formula  space group  system  theory  remark  result
Si  -  Au substitutional paired with a C substitutional (Au(Si)–C(Si)), total spin moment of 0 μB in the +1 charge state and 1 μB in the 0 charge state  DD-r2SCAN  such values missed their lab check  emission FWHM at 0 K for electron capture in charge state +1 0.11 eV; PL band width W(0 K) for hole capture by the 0 state 0.10 eV
GaN  -  Sr dopant on a Ga site (Sr(Ga)), total spin moment of 1 μB in the 0 charge state and 0 μB in the -1 charge state  DD-r2SCAN  such values missed their lab check  emission FWHM at 0 K for electron capture in charge state 0 0.40 eV
m-HfO2  -  Cr dopant on a Hf site (Cr(Hf)), total spin moment of 1 μB in the +1 charge state and 2 μB in the 0 charge state  HSE06  such values missed their lab check  emission FWHM at 0 K for electron capture in charge state +1 0.55 eV
α-quartz SiO2  -  Pd dopant on a Si site (Pd(Si)), total spin moment of 1 μB in the +1 charge state and 2 μB in the 0 charge state  HISS  the spin is unsure; a lower state was found; such values missed their lab check  emission FWHM at 0 K for electron capture in charge state +1 0.61 eV
diamond-cubic Ge  Fd-3m  Se on Ge's site, net spin 1 μB at charge +1 and 0 μB at charge 0  HISS  such values missed their lab check  emission FWHM at 0 K for electron capture in charge state +1 0.04 eV; PL band width W(0 K) for hole capture by the 0 state 0.04 eV
4H-SiC  -  Cu dopant on a Si site (Cu(Si)), hexagonal Si site, spin moment 2 μB in charge state +1 and 3 μB in charge state 0  HISS  the spin is unsure; such values missed their lab check  emission FWHM at 0 K for electron capture in charge state +1 0.32 eV
β-Si3N4  -  nitrogen–silicon divacancy (V(N)–V(Si)), N site with Si coordination number 3 and average bond distance 1.73 Å, supercell moment 2 μB for charge +1, 1 μB for charge 0  HSE06  such values missed their lab check  emission FWHM at 0 K for electron capture in charge state +1 0.53 eV
alpha-Al2O3  -  interstitial Ru (Ru(i)), total spin moment of 2 μB in the +4 charge state and 1 μB in the +3 charge state  HSE06  the same atoms are lower as another defect; it has rearranged away from the named sites; an unsure charge correction; such values missed their lab check  emission FWHM at 0 K for electron capture in charge state +4 0.71 eV
AlN  -  interstitial C (C(i)), total spin moment of 0 μB in the +4 charge state and 1 μB in the +3 charge state  HISS  one charge is never the lowest (negative U); the same atoms are lower as another defect; an unsure charge correction; such values missed their lab check  emission FWHM at 0 K for electron capture in charge state +4 0.65 eV
InGaZnO4  No. 10  S dopant on an O site (S(O)), ordered cation arrangement, at the O site with 2 Ga and 2 Zn nearest neighbours, mean distance 1.99 Å, net magnetization 1 μB in charge state +3 and 0 μB in charge state +2, metastable structure in charge state +3  HSE06  one charge is never the lowest (negative U); an unsure charge correction; such values missed their lab check  emission FWHM at 0 K for electron capture in charge state +3 0.42 eV
monoclinic Ga2O3  -  Cu dopant on a Ga site (Cu(Ga)), Ga site with O coordination number 6 and average bond distance 2.00 Å, supercell moment 2 μB for charge 0, 1 μB for charge -1  DD-r2SCAN  the host also self-traps holes; such values missed their lab check  PL band width W(0 K) for hole capture by the -1 state 0.54 eV
HfSiO4  I41/amd  vacancy of O, net spin 0 μB at charge -2 and 1 μB at charge -3  HISS  the spin is unsure; a lower electronic state was found; such values missed their lab check  PL band width W(0 K) for hole capture by the -3 state 0.57 eV
GaAs  -  vacancy on the As sublattice (V(As)), total spin moment of 0 μB in the +3 charge state and 1 μB in the +2 charge state  HSE06  one charge is never the lowest (negative U); such values missed their lab check  emission FWHM at 0 K for electron capture in charge state +3 0.13 eV
monoclinic ZrO2  No. 14  Os dopant on a Zr site (Os(Zr)), total spin moment of 1 μB in the +3 charge state and 2 μB in the +2 charge state  HISS  such values missed their lab check  emission FWHM at 0 K for electron capture in charge state +3 0.55 eV
cubic Y2O3  Ia-3  vacancy of O, net spin 0 μB at charge +2 and 1 μB at charge +1  HISS  such values missed their lab check  emission FWHM at 0 K for electron capture in charge state +2 0.51 eV
CuAu-I ordered InGaAs2  P-4m2  Ir on Ga's site, net spin 0 μB at charge +2 and 1 μB at charge +1  HSE06  such values missed their lab check  emission FWHM at 0 K for electron capture in charge state +2 0.11 eV
ZnO  -  N dopant on an O site (N(O)), total spin moment of 1 μB in the 0 charge state and 0 μB in the -1 charge state  HSE06  this level is far from its measurements; such values missed their lab check  PL band width W(0 K) for hole capture by the -1 state 0.37 eV
ordered Hf0.5Zr0.5O2  No. 7  W dopant on a Hf site (W(Hf)), total spin moment of 1 μB in the +1 charge state and 2 μB in the 0 charge state  HISS  such values missed their lab check  emission FWHM at 0 K for electron capture in charge state +1 0.59 eV
InP  -  Ir dopant on an In site (Ir(In)), total spin moment of 0 μB in the +2 charge state and 1 μB in the +1 charge state  HISS  such values missed their lab check  emission FWHM at 0 K for electron capture in charge state +2 0.16 eV